With r²SCAN, we obtain for Si self-diffusion along the Σ5 (001) twist grain boundary in diamond-cubic Si (defect charge state 0) (remark: not checked against measurements) a formation energy of the Si vacancy of 1.60 eV and a formation energy of the Si self-interstitial of 2.50 eV.